First-principles data

crystal & symmetry & system & method & result \\
\hline
rhombohedral NaClF2 & R-3m & (11-20) face & r²SCAN & surface energy 0.22 J/m² \\
rhombohedral Sc3AlO6 & R-3 & - & diffusion Monte Carlo on cohesion (with LDA's fixed nodes) & cohesive energy by diffusion Monte Carlo 6.91 eV per atom \\